monoclinic zirconium(IV) oxide [No. 14], Cl-Mg pair (Cl(O)–Mg(Zr)), charge -2, spin 1/2, on the O site with 3 Zr at a mean 2.09 Å, about C1 symmetry, nucleus: Zr with 7 O at 2.04 to 2.30 Å, 5.63 Å from the atom with the most spin by DD-PBE0 on HSE06 geometries (remark: hardly checked against measurements for such a metal; much of the isotropic part may be the PAW potential's error; the isotropic part is numerically unsure by about 3 MHz; the orbital term is left out, and may be large; the isotropic part lacks core polarization) → isotropic ⁹¹Zr HFCC -6.36 MHz
HfZrO4 [Pc], La on Zr's site next to Y on Zr's site, polar orthorhombic phase, Hf and Zr in alternate (001) planes, charge -1, spin 1/2, about C1 symmetry, nucleus: Zr with 7 O at 2.05 to 2.21 Å, 3.11 Å from the atom with the most spin by r²SCAN on HSE06 geometries (remark: this charge is never the stable one; the isotropic part is numerically unsure by about 3 MHz; the isotropic part lacks core polarization; in a test radical the isotropic part was over 25% off the all-electron value) → isotropic ⁹¹Zr HFCC 4.53 MHz